Simulation summary

PBEsol ΔSCF on r2SCAN+rVV10 geometries gives a surface Al atom (bonded to 2 F and 3 O; 1.5 Å below the surface's top heavy atom) of amorphous Al2O3 with 7.2 F per nm² (remark: its lab check passed, but had no case like this; one small patch, and a learned potential made the glass; the surface is metastable, as it has a lower form) an Al 2p3/2 binding energy shift relative to the substrate peak of -0.11 eV.